DFT results

| Compound | Space group | Functional | Energy of formation [eV per atom] |
|---|---|---|---|
| orthorhombic Cs2AgSbTe4 | Fddd | r2SCAN+rVV10 | -0.52 |
| trigonal Hf2Zr2C3Bi2 | P-3m1 | PBEsol | -0.81 |